First-principles data

Ti$_{5}$Ru$_{4}$Ga (P4/mmm), tin incorporated on the gallium sublattice (Sn$_\text{Ga}$), 1 out of 4
functional: HSE12s
density of states within about 0.4 eV of the Fermi energy: 0.382 states/eV per atom